Ti3V3Pd2 [R32] / r2SCAN meta-GGA / magnetic moment 0.00 μB/atom
OsC₆N₄H₈Cl₄ [P-1, #2] / r2SCAN+rVV10 / elastic shear modulus 7.5 GPa / E 19.6 GPa / negative ratio of transverse to axial strain 0.30 / density 2.80 g/cc / bulk modulus B 15.6 GPa / A_U 1.9
HfZr₄TiSi₄ [P4/m, #83] / r2SCAN meta-GGA / mean Bader charge on hafnium atoms 0.90 e / mean Bader charge on zirconium atoms 1.25 e / mean Bader charge on titanium atoms 0.89 e / mean Bader charge on silicon atoms -1.69 e
PtGeS [P2₁3, #198] / r2SCAN meta-GGA / mean Bader charge on platinum atoms -0.30 e / mean Bader charge on germanium atoms 0.88 e / mean Bader charge on sulfur atoms -0.57 e
CaCoF₅ [Cm, #8] / HSE06 hybrid DFT / max. abs. magnetic moment per Co atom (within atomic spheres) 3.14 Bohr magnetons / max. abs. magnetic moment per F atom (within atomic spheres) 0.17 Bohr magnetons
Co2IrPd [P4/mmm] / r2SCAN meta-GGA / density of electronic states at ε_F 0.74 per eV per atom
ScZr₂NbC₄ [P2/m, #10] / r2SCAN meta-GGA / C44 174 GPa / C55 179 GPa / C66 172 GPa / C15 -15.0 GPa / C25 10.8 GPa / C35 -2.6 GPa
Sc₂Mn₂C₃ [C2/m, #12] / r2SCAN meta-GGA / K_0 153 GPa
ZnRu₂(NH₃)₆Br₇ [P2₁/m, #11] / r2SCAN+rVV10 / occupation n_3d per Zn atom 10 / zinc 3d band centre (filled states only, valence band top at zero) -6.65 eV / occupation n_4d per Ru atom 6.8 / ruthenium 4d band centre (filled states only, valence band top at zero) -1.64 eV / occupation n_2p per N atom 4.2 / nitrogen 2p band centre (filled states only, valence band top at zero) -7.25 eV
CaY2Ni9 [R3m] / r2SCAN meta-GGA / K_0 135 GPa
C₁₂H₈MnN₂Se₃Sn [P-1, #2] / r2SCAN meta-GGA / Weiss temperature -141 K
V₅Fe₂ [C2/m, #12] / r2SCAN meta-GGA / C11 270 GPa / C12 73.7 GPa / C13 78.7 GPa / C22 254 GPa / C23 61.2 GPa / C33 246 GPa